Calculated properties

## KYHgCl6 (P-31c, No. 163)
r²SCAN+rVV10 results
zz component of the Hg electric-field-gradient tensor in its principal axis system: 0.50 ×10²¹ V/m²
electric field gradient asymmetry η at the mercury nucleus: 0.00
absolute value of eQV_zz/h at the mercury nucleus: 4.72 MHz
position of the highest-frequency peak in the mercury NQR spectrum: 2.36 MHz

## ordered Mg0.5Zn0.5Se (P3m1, No. 156), Mn on the Mg site (Mn_Mg), optimal growth conditions for forming the defect
r²SCAN+rVV10 with HSE06 band edges results
remark: further charges may be stable
defect formation energy at mid-gap: 0.04 eV

## V3Rh2Pt3 (Immm)
r²SCAN with spin–orbit coupling results
magneto-crystalline anisotropy energy density K_MCA: 1.09 MJ/m³
E_MAE: 0.26 meV per magnetic atom

## Y3Mg3Pt2Ga (P-62m, No. 189)
r2SCAN results
zz component of the Pt electric-field-gradient tensor in its principal axis system: 18.4 ×10²¹ V/m²
electric field gradient asymmetry η at the platinum nucleus: 0.00

## Ca2Ag2IrO6 (C2/m, No. 12)
r²SCAN with spin–orbit coupling results
magneto-crystalline anisotropy energy density K_MCA: 11.3 MJ/m³
E_MAE: 12 meV per magnetic atom

## La6Ir2In (C2/m, No. 12)
r2SCAN results
zz component of the Ir electric-field-gradient tensor in its principal axis system: 29.9 ×10²¹ V/m²
electric field gradient asymmetry η at the iridium nucleus: 0.24
absolute value of eQV_zz/h at the iridium nucleus: 590 MHz
position of the highest-frequency peak in the iridium NQR spectrum: 298 MHz

## RbAgOsCl6 (P1, No. 1)
r²SCAN+rVV10 results
valence band effective density of states Nv at room temperature: 2.2e+20 per cm³
separation of the two highest valence bands in the VBM spin channel: 0.17 eV
depth of the opposite-spin valence-band top below the VBM: 0.05 eV

## Sc4NiIr2 (R-3m)
r2SCAN results
zz component of the Ir electric-field-gradient tensor in its principal axis system: -1.20 ×10²¹ V/m²
electric field gradient asymmetry η at the iridium nucleus: 0.00

## CaLa3Ir (P-1, No. 2), 193Ir Mössbauer spectrum
r2SCAN results
ΔEQ(Ir): -4.45 mm/s
zz component of the Ir electric-field-gradient tensor in its principal axis system: -28.8 ×10²¹ V/m²
electric field gradient asymmetry η at the iridium nucleus: 0.11

## RhF4 (Fdd2, No. 43)
r2SCAN results
rms displacement u_rms of Rh along [100] at T = 298 K: 0.084 Å
u_rms(Rh) along b at 298 K: 0.081 Å
rms vibrational amplitude of rhodium in the c direction at 298 K: 0.100 Å
rms displacement u_rms of F along [100] at T = 298 K: 0.123 Å
u_rms(F) along b at 298 K: 0.119 Å
rms vibrational amplitude of fluorine in the c direction at 298 K: 0.123 Å

## Zr2WO4(PO4)2 (Pbcn), Nb on Zr's site
r²SCAN with HSE06 band edges results
remark: further charges may be stable
donor level (+/0) above Ev: 3.87 eV
donor level (+/0) below Ec: 1.41 eV

## Hf3ZrO8 (P-1), Mn on Hf's site, site 2i at 0.22 0.21 0.98
r²SCAN with HSE06 band edges results
remark: further charges may be stable
transition level (3+/+) above Ev: 0.07 eV
transition level (3+/+) below Ec: 5.45 eV
donor level (+/0) above Ev: 0.67 eV
donor level (+/0) below Ec: 4.84 eV
acceptor level (0/-) above Ev: 2.44 eV
acceptor level (0/-) below Ec: 3.07 eV

## Ti2O2F3 (Cc, No. 9)
r²SCAN+U shifted to the HSE06 gap results
refractive index n at 4° from [100] (λ = 589 nm): 2.10
refractive index at 589 nm approximately along c*: 2.42

## tetragonal Cu2S, electrons
HSE06 with spin–orbit coupling results
thermopower S with 1e+18 carriers/cm³ at 600 K: -446 μV K⁻¹
thermopower S with 1e+19 carriers/cm³ at 600 K: -258 μV K⁻¹
thermopower S with 1e+20 carriers/cm³ at 600 K: -123 μV K⁻¹

## Nb2Co3Ge (P6_3/mmc, No. 194)
r²SCAN with spin–orbit coupling results
m_orb(Nb) for M ∥ a: 0.004 μ_B

## Hf3NbO (Pm-3m), neutral Nb vacancy, Nb-rich
r2SCAN results
remark: ends as Hf on Nb's site beside a vacancy of Hf
total magnetic moment change ΔM: 0.0 μ_B

## Pt2Zn2Ga (P-3m1)
r2SCAN results
zz component of the Pt electric-field-gradient tensor in its principal axis system: -6.88 ×10²¹ V/m²
electric field gradient asymmetry η at the platinum nucleus: 0.00

## Ba3AsS (P2_1/m, No. 11)
r²SCAN+rVV10 results
degree of spin polarization of the current: 5 %

## CaRhIrGe2 (I-4m2, No. 119)
r2SCAN results
zz component of the Ir electric-field-gradient tensor in its principal axis system: 3.04 ×10²¹ V/m²
electric field gradient asymmetry η at the iridium nucleus: 0.00
absolute value of eQV_zz/h at the iridium nucleus: 59.9 MHz
position of the highest-frequency peak in the iridium NQR spectrum: 30.0 MHz

## La4IrIn2 (C2/m, No. 12)
r2SCAN results
zz component of the Ir electric-field-gradient tensor in its principal axis system: 35.8 ×10²¹ V/m²
electric field gradient asymmetry η at the iridium nucleus: 0.17
absolute value of eQV_zz/h at the iridium nucleus: 707 MHz
position of the highest-frequency peak in the iridium NQR spectrum: 355 MHz

## CsUCl4 (C2/c, No. 15)
r²SCAN+U shifted to the HSE06 gap results
direct absorption coefficient at 589 nm: 2.2 per μm

## ZrRu2Zn (P4/mmm)
r²SCAN with spin–orbit coupling results
orbital moment μL of Zr for spins parallel to the c axis: -0.002 μ_B
orbital moment μL of Ru for spins parallel to the c axis: 0.024 μ_B
m_orb(Zr) for M ∥ a: -0.003 μ_B
m_orb(Ru) for M ∥ a: 0.035 μ_B

## Ti5MoMn4 (P4/mmm, No. 123)
r2SCAN results
d ln M/d ln V: 1.95
hydrostatic bulk modulus: 75.4 GPa

## MoMnNi6 (P4/mmm, No. 123)
r²SCAN with spin–orbit coupling results
orbital moment μL of Mn for spins parallel to the c axis: 0.016 μ_B
m_orb(Mn) for M ∥ a: 0.015 μ_B